DFT results

We ran PBE+D3(BJ) on La2O3 [R-3c] (remark: doubtful: it includes the strain energy of another functional's geometry) and found that its energy difference ΔE with respect to the Ia-3 phase is 46.80 meV/atom. We ran DFT-PBE on In2O3 [P-3m1] (remark: doubtful: it includes the strain energy of another functional's geometry) and found that its energy difference ΔE with respect to the Ia-3 phase is 168.4 meV/atom. We ran DFT-PBE on Mn2O3 [Cmcm] (remark: doubtful: it includes the strain energy of another functional's geometry) and found that its energy difference ΔE with respect to the Ia-3 phase is 198.4 meV/atom. When Si-XII is calculated with r2SCAN+rVV10, the energy difference ΔE with respect to the Ia-3 phase is 8.46 meV/atom. When Y2O3 [R-3c] is calculated with DFT-PBEsol, the energy difference ΔE with respect to the Ia-3 phase is 50.68 meV/atom.